Task: estimate the MACE-MPA-0 (machine-learned potential) result for In<sub>2</sub>STe [Fmmm, #69] (+1% biaxial strain in the (001) plane).
Answer: mean atomic volume 31.5 Å³ per atom

Q: What does PBEsol give for Al<sub>4</sub>MoNi<sub>2</sub>Ru<sub>2</sub> [P3m1, #156]?
A: The mean atomic volume is 15.4 Å³ per atom.

Q: What does r²SCAN give for BaSrHf2O6 [I-42m] (+2% biaxial strain in the (110) plane)?
A: The calculated direct band gap is 4.220 eV.

Task: estimate the PBEsol result for CaGe<sub>2</sub>Ni<sub>2</sub> [I4/mmm, #139].
Answer: electronic density of states near the Fermi level (within about 0.2 eV) 0.615 states/eV per atom, direction-averaged Drude plasma frequency 5.330 eV, free-carrier plasma energy in the ab plane 5.329 eV, bare c-axis plasma frequency ω<sub>p</sub>,c 5.330 eV, product of resistivity and electron mean free path, averaged over directions 9.525 10⁻¹⁶ Ω m² and in-plane ρλ product 8.836 10⁻¹⁶ Ω m²

Task: estimate the PET-MAD-S 1.6 (machine-learned potential) result for Se [Pmma, #51] (remark: doubtful: it relaxed to a cell whose proportions differ from the given one's by over 8%).
Answer: bulk elastic modulus 23 GPa
As measured, Se (phase not stated) has a bulk modulus of 9.1 GPa (measurement temperature between 1 and 300 K).

Task: estimate the LDA result for NbSe<sub>6</sub>SnTi [Cm, #8] (remark: doubtful: it includes the strain energy of another functional's geometry).
Answer: formation energy from the elements -0.78 eV atom⁻¹

Task: estimate the PBE result for BeS<sub>2</sub>Zn [P3m1, #156] (-3% biaxial strain in the (0001) plane).
Answer: calculated direct band gap 2.915 eV

Q: What does r2SCAN0 give for cubic perovskite CaO<sub>3</sub>Sn (on the lattice of PbSnO3)?
A: The calculated direct band gap is 5.228 eV.

Q: What does TPSS give for B<sub>6</sub>PSb<sub>5</sub> [P3m1, #156]?
A: The calculated E<sub>g</sub> is 0.50 eV.

Task: estimate the PBEsol result for Pd2Ni6GeSi7 [Pm] (-1.5% uniaxial strain along [010]).
Answer: longest Ni–X distance (X = first-shell neighbor) 2.855 Å and mean strain normal to the load axis 0.648 %

Q: What does PBE give for AlGaInP<sub>3</sub> [P3m1, #156] (started as P3m1 (form 1))?
A: The mean atomic volume is 22.6 Å³ per atom.

Q: What does LDA give for TiSi [Cmmm] (-1.5% biaxial strain in the (001) plane)?
A: The minimum optical phonon frequency ω<sub>min</sub> at the Γ point (imaginary modes negative) is 151.3 cm⁻¹.